Calculated properties

## TiCoNiGa [No. 216]
r2SCAN results
real permittivity ε′ at 633 nm: 15
imaginary permittivity ε″ at 633 nm: 33